Formula; Symmetry; Case; Theory; Remark; ΔEf [eV]
trigonal I4MgPb; P-3m1, #164; neutral vacancy on the Pb sublattice, 24-atom cell, from the pure elements; PBE+D3; doubtful: it includes the strain energy of another functional's geometry; 3.03
hexagonal MoSe4Ta; P-6m2, #187; neutral vacancy on the Mo sublattice, under -0.75% of biaxial strain in the (0001) plane, 24-atom cell, from the pure elements; PBE+D3(BJ); -; 5.27